Calculated properties

1. In4AsPO10 [P1]: HSE06 (remark: doubtful: it includes the strain energy of another functional's geometry) energy of mixing ΔE_mix (reference states: In₂PO₅ and In₂AsO₅, both in space group P1̄) 3.724 meV per atom